Calculated properties

r2SCAN gives Y2HfCu4Ge4 (Imm2) a bulk modulus of 119 GPa.
r2SCAN predicts that cubic Ti6HgBi(211) surface (Pm-3) has a surface energy of 1.6 J/m².
r2SCAN gives monoclinic Ca4Ag3Sn (Pm) a calculated band gap of 0.0 eV.
the study of adsorption in HSE06 (starting from r2SCAN's structures) gives hexagonal Hf3Ta2Ge3(10-10) surface (P63/mcm) an adsorption energy of H by HSE06 of -1.361 eV.
an estimate of Ce³⁺'s light (r2SCAN+U ΔSCF and a learned potential's force constants) predicts that Na2TlGdCl6 (P21) has an estimated Stokes shift of Ce³⁺ of 0.14 eV and an estimated width of each of Ce³⁺'s two emission bands at 300 K of 145 meV.
r2SCAN+D4 gives TaS3 (C2/m) a bulk modulus of 37 GPa.
r2SCAN gives interstitial He in PtSnSe (P213) (remark: in a cell of 12 atoms) a binding energy of one added He atom of -1.69 eV and a volume that one added He atom takes up of 6.8 Å³.
HSE06 predicts that suolunite (Ca2Si2O5(OH)2·H2O) has a calculated least direct gap of 7.07 eV.
When CoFe2O4 (Fd-3m) is measured, the saturation magnetisation is 0.534 T (spinel, 298 K). r2SCAN+U predicts that spinel CoFe2O4 (Fd-3m) has a largest atomic moment of 4.00 μB, a magnetisation of 1.08 T and a lead of parallel spins over the best other order of -93 meV per magnetic atom.
HSE06 gives orthorhombic Sc2SiSe (Cmcm) an energy of formation of -1.3 eV per atom.
HSE06 gives Ba7Nb4MoO20 (P-3m1) a net moment of 0.0 μB per atom.
DD-RSH-CAM with spin-orbit coupling predicts that tetragonal Cd5OS4 (I-4) has a calculated band gap of 2.2 eV.
r2SCAN gives rhombohedral Li3BaMnN3 (R-3) a largest atomic moment of 1.79 μB and a magnetisation of 0.00 T.
r2SCAN+rVV10 predicts that monoclinic Zn3In2Te6 (C2) has a volume of 32 Å³ per atom.
a hydrogen-like model (on r2SCAN's band mass) gives Li on Mg's site in MgHgSi2As4 (I-4) (remark: a hydrogen-like estimate) a defect's acceptor level, above the valence-band top of 0.03 eV and a defect's deepest level, from the nearer band edge of 0.03 eV.
HSE06 gives tetragonal BaCaAlO3Cl (P4/nmm) a calculated least direct gap of 5.10 eV.
BEEF-vdW, on RPBE's structures predicts that tetragonal Co9Si4(001) surface (I4/mcm) has an adsorption energy of H by BEEF-vdW of -0.31 eV, an adsorption energy of S by BEEF-vdW of -1.83 eV and an adsorption energy of H less that of S by BEEF-vdW of 1.52 eV.
r2SCAN predicts that Co4Ga13 (C2/m) has an energy of formation of -0.1 eV per atom.
r2SCAN predicts that a copper interstitial (Cu_i) in monoclinic Y2PtGe (P21/m) has a binding energy of one added Cu atom of -1.08 eV, a volume that one added Cu atom takes up of 10.8 Å³ and a change of the cell's net moment with one Cu atom added of 0.00 μB.
r2SCAN predicts that rhombohedral Pd4Ag (R-3m) has a volume of 15 Å³ per atom.
an optimally tuned hybrid (PBE-based, with a spin-orbit correction) gives rhombohedral GaAlAsP (R3m) a calculated excess of the least direct gap over the band gap, by the optimally tuned hybrid of 0.00 eV.
r2SCAN+rVV10 gives Nb2PdTe6 (C2/m) a shear modulus of 20 GPa and a Young's modulus of 53 GPa.
r2SCAN gives D8m pentatungsten trisilicide a shear modulus of 136 GPa and a Young's modulus of 353 GPa.
r2SCAN gives triclinic Cu2ZnSnSeS3(110) surface (P1) (remark: may be polar) a surface energy of 0.5 J/m².